Computed values

* MoSeTe [P63mc]: GW (G0W0 from r2SCAN) calculated width of the largest electronic gap close to EF 0.982 eV, calculated energy separation between the highest filled and lowest empty states 0.982 eV